Calculations on a neutral sodium interstitial in Ni<sub>3</sub>Ba<sub>2</sub>NaO<sub>6</sub> [No. 69] (24-atom cell, μ<sub>i</sub> = μ<sub>i</sub>(pure element)) with DFT (PBEsol) yield a formation energy of 0.60 eV.

With vdW-DF2, we obtain for a neutral zinc-on-aluminum antisite defect in AlZnCa [No. 12] (36-atom cell, μ<sub>i</sub> = μ<sub>i</sub>(pure element)) (remark: doubtful: it includes the strain energy of another functional's geometry) a formation energy of 0.07 eV.